Simulation summary

ordered Mg₀.₅Zn₀.₅Se [P4̄m2] by r2SCAN+rVV10 → B0 58 GPa
Li2SiS3 [Cmc21] by r2SCAN+rVV10 → B0 41 GPa
Ti₃Nb₂Ge₃ [P6₃/mcm] by r²SCAN → B0 149 GPa
ScAsTe [Pnma] by r2SCAN+D4 → B0 76 GPa
CuCdMn2O6 [C2/m] by r2SCAN+U → B0 112 GPa
Na₄NiSb₂O₈ [P2₁/c] by r2SCAN+U → B0 31 GPa
Ca₃Rh₄Sn₄ [I4̄3m] by r²SCAN → B0 94 GPa
Ca₄Ti₄O₁₁ [P1] by r2SCAN+U → B0 156 GPa
HfNbP [Pnma] by r²SCAN → B0 186 GPa
Li6MgIn2 [Pnnm] by r²SCAN → B0 27 GPa
La3IrSi2 [Pnma] by r²SCAN → B0 62 GPa
Y₂Ni₅Zn₁₂ [R3̄m] by r²SCAN → B0 114 GPa
Pr₂MgGe₃ [Pnma] by r²SCAN → B0 67 GPa
CeRuC₂ [Amm2] by r²SCAN → B0 155 GPa
Sc₃RhC₄ [C2/m] by r²SCAN → B0 190 GPa
Sr₃P₁₄ [P2₁/c] by r²SCAN → B0 25 GPa
Y₃Au₇Si₄ [C2/m] by r²SCAN → B0 125 GPa
Sr₂Ca₂Bi₂O [I4/mmm] by r²SCAN → B0 45 GPa
Tl3SiTe3 [P-1] by r2SCAN+rVV10 → B0 21 GPa
Ca₄MgPb₃ [I4/mcm] by r²SCAN → B0 36 GPa
perovskite calcium hafnium sulfide by r²SCAN → B0 78 GPa
Al₂(C₈H₂₂N₂)(PO₄)₂F₂ [P1̄] by r2SCAN+D4 → B0 18 GPa
ZrCoSn [P6̄2m] by r²SCAN → B0 141 GPa
IrAuIn4 [P4/mmm] by r²SCAN → B0 97 GPa
Cd₂SnGeN₄ [Pmn2₁] by r²SCAN → B0 145 GPa
maleevite (BaSi₂B₂O₈) by r²SCAN → B0 76 GPa
Pd₅Ge [C2/m] by r²SCAN → B0 170 GPa
Zr2GeAs3 [P-4m2] by r²SCAN → B0 115 GPa
LaIrIn₄ [Cmcm] by r2SCAN+rVV10 → B0 84 GPa
K₆Si₁₀O₂₃ [Amm2] by r²SCAN → B0 38 GPa
coesite (SiO2) [C2/c] by r2SCAN+rVV10 → B0 105 GPa [experimental value: bulk modulus = 101 GPa (coesite)]
Mg₃ZnN [Pm3̄m] by r²SCAN → B0 79 GPa